First-principles data

With r2SCAN, we obtain for an O atom (bonded to 3 In and 1 Ga; 3.46 Å from the defect) at an O vacancy (charge +2; the missing O was bonded to 2 In and 2 Ga; nearest metals In at 2.2 Å, Ga at 2.2 Å, Ga at 2.3 Å, In at 2.4 Å and In at 3.0 Å) in amorphous multicomponent oxide with In, Ga and Zn cations in a mole ratio of 3:2:1 (remark: such values missed their lab check; a learned potential made the glass; includes a lasting rearrangement of the glass) an oxygen-17 quadrupolar coupling C_Q of -1.37 MHz and an EFG tensor asymmetry of 0.60.

With LAK on r2SCAN geometries, we obtain for an O atom (neighbours Zn at 1.88 Å (which has 2 O), Zn at 1.90 Å (4 O), In at 2.14 Å (5 O); 3.37 Å from the defect) at an O vacancy holding one H (charge 0; as H on metal; the missing O was bonded to 2 In, 1 Ga and 1 Zn; nearest metals Zn at 1.6 Å, In at 2.1 Å, In at 2.7 Å, Ga at 3.2 Å and Zn at 3.5 Å) in InGaZnO4 (amorphous, low density, 5.53 g/cm³) (remark: not checked against measurements; a learned potential made the glass; this form is never the stable one in HSE06) an isotropic component of the ¹⁷O hyperfine tensor of -39.1 MHz, a principal value of A(¹⁷O) with the smallest magnitude of -29.3 MHz, an intermediate-magnitude principal value of the ¹⁷O hyperfine tensor of -29.7 MHz and a largest-magnitude principal value of the ¹⁷O hyperfine tensor of -58.3 MHz.

With transition-state theory on r2SCAN+rVV10, we obtain for RuO4 adsorbed on a full inhibitor layer of butyltrihydroxysilane (bound by Si(nBu)(OH)3 + NH2* → SiC4H11O3* + NH3; 3.4 per nm²) on non-crystalline Si3N4 with 4.3 surface NH2 and 4.3 surface NH per square nanometer (1.16 nm² cell, gas at 10 Pa) (remark: not checked against measurements; one patch of a glass that a learned potential made; the slab has a lower form; with estimated vibrations) a lg θ_eq for molecular adsorption at 250 °C, with no reactions considered of -8.0.

With scalar-relativistic MP2, we obtain for the Pt + Au system (two neutral atoms in free space) (lowest electronic state found, head-on collision, by centre-of-mass energy) (remark: not checked against measurements; lacks spin-orbit coupling, which matters here) a minimum interatomic separation R_min in a collision at 1 eV of 1.962 Å, a minimum interatomic separation R_min in a collision at 3 eV of 1.886 Å, a minimum interatomic separation R_min in a collision at 10 eV of 1.731 Å, a minimum interatomic separation R_min in a collision at 30 eV of 1.531 Å and a minimum interatomic separation R_min in a collision at 100 eV of 1.275 Å.